DFT results

We ran LDA on the (001) surface plane of C49 TiSi2 (8.9 Å film) and found that its density of states N(E) averaged over approximately E_F ± 0.2 eV is 0.363 states/eV per atom. When a nanosheet of hexagonal MoPI (P6_3mc, hexagonal) (2 layers) is calculated with PBE+D3(BJ), the density of states N(E) averaged over approximately E_F ± 0.2 eV is 0.492 states/eV per atom. We ran LDA on ThCu2 (P6/mmm) and found that its density of states N(E) averaged over approximately E_F ± 0.2 eV is 0.747 states/eV per atom and its avg. Fermi velocity v_F is 4.016 10⁵ m/s. We ran LDA on a (11-20)-oriented film of AlB2 (about 8 Å thick, with Mg for the outermost Al) and found that its density of states N(E) averaged over approximately E_F ± 0.2 eV is 0.207 states/eV per atom.